First-principles data

Bi4Sb2Se3 in P-3m1, at the lattice parameters of Bi4As2Se3
functional: r2SCAN+D3(BJ)
remark: without LO-TO splitting
top zone-centre optical mode: 172 cm-1

Nb6C3N2 in C2/m
functional: PET-OMAD-S (machine-learned potential)
remark: without LO-TO splitting
top zone-centre optical mode: 679 cm-1

HfFeGa5 in P4/mmm, ε_[100] = -1.2%, uniaxial
functional: PBEsol
remark: without LO-TO splitting
top zone-centre optical mode: 314 cm-1

ordered CuS0.5Te0.5 in P-4m2
functional: HSE06
remark: without LO-TO splitting
top zone-centre optical mode: 331 cm-1

NiCuAl in Cmcm, (010)-plane biaxial strain: +2.4%, cell clamped out of plane
functional: r2SCAN
remark: without LO-TO splitting
top zone-centre optical mode: 328 cm-1

C3BrN in P21/m, 3 GPa
functional: HSE06+D3
remark: without LO-TO splitting
top zone-centre optical mode: 2400 cm-1

LiAgGa2S4 in I-42m, (001) plane strained biaxially by -1.2%
functional: SevenNet-l3i5 (machine-learned potential)
remark: without LO-TO splitting
top zone-centre optical mode: 394 cm-1

Be2CdZn3Se6 in P3m1
functional: PBEsol
remark: without LO-TO splitting
top zone-centre optical mode: 532 cm-1